DFT results

| formula | space group | case | method | remark | result |
|---|---|---|---|---|---|
| Ir4Ru | R-3m | - | PBEsol | - | mean density of states in a window of roughly ±0.2 eV centred on EF 0.893 states/eV per atom; modulus of rigidity (Hill average) 244.4 GPa; polycrystalline Young's modulus (Hill) 604.0 GPa; elastic tensor component C11 738.6 GPa; elastic tensor component C12 220.7 GPa; elastic tensor component C13 188.2 GPa |
| IrRuScZr | F-43m | - | HSE06 | - | mean density of states in a window of roughly ±0.2 eV centred on EF 0.172 states/eV per atom |
| (111)-oriented GaIn8Pt3 surface | Pm-3m | 11.1 Å film | r²SCAN | doubtful | mean density of states in a window of roughly ±0.2 eV centred on EF 0.402 states/eV per atom |
| (110)-oriented CuMo2Ru surface | P4mm | 6.7 Å film | LDA | - | mean density of states in a window of roughly ±0.2 eV centred on EF 1.157 states/eV per atom |
| (100)-oriented B2CPt2Th surface | I4/mmm | 5.7 Å film | r²SCAN | - | mean density of states in a window of roughly ±0.2 eV centred on EF 0.528 states/eV per atom |
| YPt2Cu | I4/mmm | (100) surface, 10.2 Å film | r²SCAN | doubtful | mean density of states in a window of roughly ±0.2 eV centred on EF 0.454 states/eV per atom |
| Al4Ge2La2Rh | I4/mmm | - | N12 | - | mean density of states in a window of roughly ±0.2 eV centred on EF 0.513 states/eV per atom |
| (110)-oriented Ag5F4S surface | I4/m | 11.0 Å film | r²SCAN | - | mean density of states in a window of roughly ±0.2 eV centred on EF 0.422 states/eV per atom |
| (010)-oriented BaIn surface | Cmcm | 18.7 Å film | PBEsol | doubtful | mean density of states in a window of roughly ±0.2 eV centred on EF 0.491 states/eV per atom |
| (10-11)-oriented N2Nb3 surface | R-3c | 8.7 Å film | HSE06 | - | mean density of states in a window of roughly ±0.2 eV centred on EF 0.226 states/eV per atom |
| AlMoSb | I4mm | - | LDA | - | mean density of states in a window of roughly ±0.2 eV centred on EF 0.128 states/eV per atom |
| (100)-oriented CO5Ti4 surface | C2/m | 12.2 Å film | OFR2 | - | mean density of states in a window of roughly ±0.2 eV centred on EF 0.338 states/eV per atom |
| Pd2InAl | P4/mmm | - | MVS | - | mean density of states in a window of roughly ±0.2 eV centred on EF 0.315 states/eV per atom |
| CaMgPd | - | (100) surface slab, about 14 Å thick | PBEsol | - | mean density of states in a window of roughly ±0.2 eV centred on EF 0.409 states/eV per atom |
| Al2H2Sr | - | (11-20) surface slab, about 14 Å thick, with Cl for the outermost H | v2-sregTM | - | mean density of states in a window of roughly ±0.2 eV centred on EF 0.194 states/eV per atom |
| (10-10)-oriented Al3AuPt2Zr3 surface | P-62m | 5.9 Å film | LDA | - | mean density of states in a window of roughly ±0.2 eV centred on EF 0.692 states/eV per atom |
| (100)-oriented BaIrZr surface | P4/nmm | 9.3 Å film | LDA | - | mean density of states in a window of roughly ±0.2 eV centred on EF 1.199 states/eV per atom |
| La3NiPt2Sn3 | - | (10-10) surface slab, about 13 Å thick (on the ordered crystal's own axes), with Lu for the outermost La | rVV10 | - | mean density of states in a window of roughly ±0.2 eV centred on EF 0.561 states/eV per atom |
| Si2Ti2V | P4/mbm | - | LDA | - | mean density of states in a window of roughly ±0.2 eV centred on EF 0.563 states/eV per atom |
| (110)-oriented Al2MoW surface | P4mm | 9.1 Å film | LDA | - | mean density of states in a window of roughly ±0.2 eV centred on EF 0.509 states/eV per atom |
| (11-20)-oriented CoFe2Ni3 surface | P-3m1 | 4.9 Å film | PBEsol | - | mean density of states in a window of roughly ±0.2 eV centred on EF 1.209 states/eV per atom; spin polarisation of the electronic states near the Fermi level -66.48 %; maximum atom-resolved spin moment 2.961 Bohr magnetons |
| CaMg5La2 | I4/mmm | - | HSE12 | - | mean density of states in a window of roughly ±0.2 eV centred on EF 0.477 states/eV per atom |
| Al3Co2Pt | - | (110) surface slab, about 8 Å thick (on the ordered crystal's own axes), with Ga for the outermost Al | PBEsol | - | mean density of states in a window of roughly ±0.2 eV centred on EF 0.664 states/eV per atom; spin polarisation of the electronic states near the Fermi level -24.91 %; maximum atom-resolved spin moment 0.787 Bohr magnetons |
| (10-10)-oriented GeNiPd surface | P-62m | 5.4 Å film | HSE12s | - | mean density of states in a window of roughly ±0.2 eV centred on EF 0.304 states/eV per atom |
| (10-10)-oriented HgLaPd surface | P-62m | 6.7 Å film | HSE06 | doubtful | mean density of states in a window of roughly ±0.2 eV centred on EF 0.575 states/eV per atom |
| (110)-oriented Mo2NbTa surface | P4/mmm | 6.8 Å film | HSE06 | - | mean density of states in a window of roughly ±0.2 eV centred on EF 0.880 states/eV per atom |
| (001)-oriented Au5Cu6Mn surface | Immm | 5.9 Å film | PBEsol | - | mean density of states in a window of roughly ±0.2 eV centred on EF 0.414 states/eV per atom; maximum atom-resolved spin moment 3.797 Bohr magnetons |
| (100)-oriented GeMgV surface | P4/nmm | 9.5 Å film | PBEsol | - | mean density of states in a window of roughly ±0.2 eV centred on EF 0.718 states/eV per atom |
| (100)-oriented NbRh2Zn surface | I4/mmm | 8.1 Å film | r²SCAN | - | mean density of states in a window of roughly ±0.2 eV centred on EF 0.789 states/eV per atom |
| AlAuTi | - | (11-20) surface slab, about 9 Å thick, with In for the outermost Al | MVS | - | mean density of states in a window of roughly ±0.2 eV centred on EF 0.874 states/eV per atom |
| Ba2PtSi | R3m | - | r²SCAN | - | mean density of states in a window of roughly ±0.2 eV centred on EF 0.706 states/eV per atom; average vF 2.903 10⁵ m/s |
| (001)-oriented CuPSe surface | Pnma | 8.0 Å film | PBEsol | - | mean density of states in a window of roughly ±0.2 eV centred on EF 0.526 states/eV per atom |